Simulation summary

InGaPAs (P3m1, no. 156) / PET-OMAD-S (machine-learned potential) / V/N: 24.1 Å3/atom
ScAlN2 (R-3m, no. 166), ε_[11-20] = -2.4%, uniaxial / WC / strain energy: 7.708 meV per atom / uniaxial stress (tension positive): -10.78 GPa
Li2AgAuS2 (C2/m, no. 12) / r²SCAN+D3(BJ)-ATM / highest Gamma-point phonon wavenumber of the calculated cell: 425.1 1/cm
Zn2SSe (P3m1), +2.25% uniaxial strain along [0001] / r²SCAN / V/N: 21.4 Å3/atom
La2ScSnN (P4/mmm, no. 123) / GGA-PBEsol / V/N: 23.1 Å3/atom
ScRhPt2 (P4/mmm, no. 123), +2% axial strain along [100] at fixed cross-section / OFR2 / DOS within ~0.2 eV of E_F: 0.861 states/eV per atom / average Fermi velocity: 4.149 10⁵ m/s / strain energy: 5.815 meV per atom / uniaxial stress (tension positive): 6.184 GPa
In3GaSe2S2 (R3m, no. 160), biaxially strained by -1% in the (0001) plane / r²SCAN+D3(BJ)-ATM / strain energy: 1.704 meV per atom / mean in-plane stress (negative in compression): -1.043 GPa
Al5Si (P-62m) / AM05 / DOS within ~0.2 eV of E_F: 0.450 states/eV per atom